1. monoclinic ScAu<sub>2</sub>FeO<sub>4</sub> (C2/m), +1% biaxial strain in the (001) plane, other dimensions held: PBE0 calculated band-gap energy 2.10 eV
2. orthorhombic CoAg<sub>2</sub>Cu (Pmm2), +3% biaxial strain in the (001) plane, other dimensions held: GGA-PBEsol average nearest-neighbor distance ⟨d<sub>NN</sub>⟩ 2.659 Å, shortest Co–neighbor distance in the first coordination shell 2.666 Å, longest Co–neighbour distance in the first coordination sphere 2.798 Å